First-principles data

With r²SCAN, we obtain for Tl$_{2}$RuO$_{4}$ (space group Pnma, #62) a magnetic moment per atom of 0.00 Bohr magnetons per atom.